Within transition-state theory on rev-vdW-DF2//r2SCAN+rVV10 (no better than guessing on published processes), the initial uptake of bis(ethylcyclopentadienyl)ruthenium after the inhibitor 2,2,6,6-tetramethyl-3,5-heptanedione (enol) (100 Pa; a layer with a one-molecule gap in each cell wherever it stays) on bare Ru(0001) versus amorphous Si3N4 with 4.3 NH2 and 4.3 NH per nm² (precursor at 10 Pa) (remark: this method missed its lab check on sticking probabilities; first steps on ideal surfaces, not a film's selectivity; one patch of a glass that a learned potential made; the slab has a lower form; this approach missed its lab check on selectivity; uptake on Ru(0001) is rough; uptake on Si3N4 is rough) is found to have a log10 of the ratio of the uptake rate on Ru(0001) to that on Si₃N₄ at 150 °C of 23.4, a log10 of the ratio of the uptake rate on Ru(0001) to that on Si₃N₄ at 250 °C of 19.0 and a log10 of the ratio of the uptake rate on Ru(0001) to that on Si₃N₄ at 350 °C of 15.9.